Calculated properties

When a Si•(Si₂O) dangling bond near the SiO2/Si0.75Ge0.25(001) interface with the Si0.75Ge0.25 held to the Si in-plane lattice (0.7 Å into the Si0.75Ge0.25 from interface 2, total charge 0, reaction: Si-F → bare Si + F in a nearby bond) is calculated with HISS + transition-state theory with a kT/h prefactor (remark: one path at one site in one model; a lower spin state wasn't relaxed; not checked against measurements), the common logarithm of the forward rate per second at 125 °C is -25.9, the common logarithm of the forward rate per second at 400 °C is -9.8, the log₁₀ of the backward reaction rate constant, s⁻¹, at 125 °C is 2.8 and the log₁₀ of the backward reaction rate constant, s⁻¹, at 400 °C is 7.2.

When a dangling bond of N3≡Ga• type near the SiO2 interface with both polar faces of GaN (0.7 Å into the GaN from interface 1, the Ga face, (0001), of GaN against SiO2, total charge 0, reaction: among the atoms of Ga-Cl + H2O, a step that breaks Ga-O, Ga-O and Ga-Cl and forms Ga-Cl, Ga-O and Ga-O) is calculated with HSE06 + transition-state theory with a kT/h prefactor (remark: one path at one site in one model; a more direct path may be much lower; not checked against measurements), the common logarithm of the forward rate per second at 125 °C is -3.7, the common logarithm of the forward rate per second at 400 °C is 3.3, the log₁₀ of the backward reaction rate constant, s⁻¹, at 125 °C is -8.2 and the log₁₀ of the backward reaction rate constant, s⁻¹, at 400 °C is 0.6.